a-SiO2 (4.1 OH/nm²), band of the Si-O stretch of OH bonded to Si (mixed with the motion of the slab's own bonds; the lower in wavenumber of 2 such; one mode per cell) at the reacting site before the step O-H* + SiH2I2 → O-SiH2I* + HI, 1.5 nm² cell
functional: r²SCAN+rVV10
remark: one small patch, and a learned potential made the glass; less sure, as it couples to atoms that were held
contribution of the assigned motion to the band: 60 %